Calculated properties

Within GGA-PBE, an ultrathin sheet of AlB2N3 is found to have an average two-dimensional elastic modulus E2D of 185.5 N/m.
An ultrathin sheet of hafnium disulphide was studied in PET-MAD-S 1.6 (machine-learned potential), where its average two-dimensional elastic modulus E2D equals 71.40 N/m.
A sheet of SnC was studied in PET-OMat-S (machine-learned potential), where its average two-dimensional elastic modulus E2D equals 92.32 N/m.
Within PET-MAD-S 1.6 (machine-learned potential), an ultrathin sheet of In3Al2GaS3Se3 is found to have an average two-dimensional elastic modulus E2D of 64.52 N/m.
Within GGA-PBE, an ultrathin sheet of AlBN2 is found to have an average two-dimensional elastic modulus E2D of 149.0 N/m.
Within MACE-MPA-0 (machine-learned potential), a sheet of ZrVS4 is found to have an average two-dimensional elastic modulus E2D of 67.40 N/m.
An ultrathin sheet of tungsten diselenide was studied in GGA-PBE, where its average two-dimensional elastic modulus E2D equals 116.0 N/m.
Within LDA, an ultrathin sheet of AlB3N4 is found to have an average two-dimensional elastic modulus E2D of 192.2 N/m.